DFT results

compound	symmetry	system	functional	remark	result
amorphous Ga-Zn oxide (Ga:Zn = 1:5)	-	Zn atom (bonded to 4 O; 3.16 Å from the defect) at an O vacancy with one H 2.3 Å away (charge -1; as H on metal; the missing O was bonded to 2 Ga and 1 Zn; the metals nearest to the vacant site are Ga at 1.6 Å, Ga at 1.8 Å, Zn at 2.5 Å, Zn at 2.9 Å and Zn at 3.3 Å)	LAK on r2SCAN geometries	such values missed their lab check; a learned potential made the glass; metals trap two of the electrons, and in HSE06 such forms are almost never as stable as charge +1	⁶⁷Zn quadrupolar coupling constant C_Q 15.3 MHz
S substituting for Co at the Σ3 (112)[1-10] symmetric tilt grain boundary in fluorite CoSi2	-	substituting on the most open Co site, one solute atom per 1.04 nm²	r²SCAN	not checked against measurements	E_seg relative to a substitutional site in bulk CoSi2 (negative if bound) 0.26 eV
NH2 on clean TaC(100)	-	undissociated, 0.78 molecules/nm²	r2SCAN+rVV10	this method missed its lab check	ΔE_ads (negative means binding) -3.13 eV
Al3 Ni2	P-3m1, #164	Li diffusion via vacancies, replacing nickel, with a nickel-site vacancy as its partner	PBEsol on r2SCAN geometries	not checked against measurements	vacancy–solute binding energy, positive for attraction 0.06 eV
the aqueous cleavage of the Ge-Se bond of GeH2(OH)-SeGeH3 (a cluster model of GeSe) by H3PO4	-	3 further explicit waters, etchant at 1 mol/L, direct path with no adduct	ωB97M-V/SMD//B3LYP-D4	this method missed its lab check; no saddle was found, so a constrained structure stands in for it	electronic energy of the transition state relative to the separated reactants (Ge-O forms and Ge-Se breaks) 21.7 kJ/mol
amorphous HfO2 surface at a coverage of 6.7 OH per nm²	-	B atom (bonded to 3 H, and to O of the surface) of intact adsorbed BH3, at a coverage of 0.84/nm²	r2SCAN ΔSCF on r2SCAN+rVV10 geometries	not checked against measurements; one small patch, and a learned potential made the glass	B 1s binding energy shift relative to B bonded to 3 H in gas-phase BH3 -3.83 eV; B 1s BE shift, initial-state part (reference: B bonded to 3 H in gas-phase BH3) -0.73 eV; final-state term of ΔBE(B 1s) vs. gas-phase BH3 (reference B bonded to 3 H) -3.10 eV
ZrO2(-111) (monoclinic, clean surface)	-	recoil ejection of O from the surface, single trajectory, 13.18 eV given to the O on top of the slab (2 O-Zr bonds to the surface), directed 25° off the outward normal along a random unobstructed azimuth, 1.33 nm² lateral cell, 0 K	r2SCAN molecular dynamics	-	kinetic energy of the oxygen atom's motion normal to the surface at 58.09 fs into the trajectory 0.92 eV
otherwise H-passivated diamond(001)-2×1	-	reaction SiH2(g) → SiH2* (addition to dangling bonds; the Si atom bridges the two sites) at the two atoms of one dimer (bare C and bare C), A = 1.01 nm² per surface cell	ωB97M-V//r2SCAN+rVV10	not checked against measurements; a structure isn't fully relaxed	E(product) − E(separated reactants) -4.04 eV
H_i defect in amorphous In-Sn-Zn oxide, cation ratio In:Sn:Zn = 3:1:2	-	avg. over sites	DD-PBE0	a learned potential made the glass; not checked against measurements; some of its traps are shallow in r2SCAN, and may ionise in a larger cell	transition level ε(+/-) measured down from the CBM -0.62 eV; CTL (+1/-1) depth from the CBM, including any downhill hop at each charge -0.63 eV
Q³ α-cristobalite SiO2(101) surface (4.9 SiOH nm⁻²)	-	loss peak (mostly the O-H stretch of hydrogen-bonded OH2 bonded to Y) in the infrared difference spectrum (after less before, reacting groups only, field normal to the surface, 20 cm-1 line width) of the step Y-O-H* + HfCl4 → Y-O-HfCl3* + HCl (earlier: YCp3 binds at O-H and loses Cp as CpH, then H2O replaces the grafted group's Cp with OH, releasing CpH (twice)), in-plane cell area of 1.6 nm²	r2SCAN+rVV10	such values missed their lab check in r2SCAN+rVV10; one OH had gained or lost an atom beforehand, which the equation doesn't show; noisy force constants; the product may have lower forms	harmonic frequency 3245 cm-1
an extra Rh atom in hydrogenated amorphous silicon carbonitride (SiCN:H) with 21% H	-	charge 0, mean over cells' lowest sites	r²SCAN	this method missed its lab check; the glass is a bond-switching model; the guest binds to a flaw of the glass in some cells	NN distance around Rh 1.65 Å
first transition state in the aqueous cleavage of the Si-O bond of Si(OSiH3)(CH3)2-OSiH3 (a cluster model of a low-k organosilicate) by F⁻ with NH4⁺	-	3 further explicit waters, etchant at 1 mol/L, its parts already together, associative path; at this point: Si-F forms	B3LYP-D4/C-PCM	-	d(Si–O) for the bond to the leaving group 1.693 Å; imaginary frequency (absolute value) 94 cm-1; Si···F distance for the bond being formed 2.127 Å; entering group–reaction centre–leaving group angle 81 deg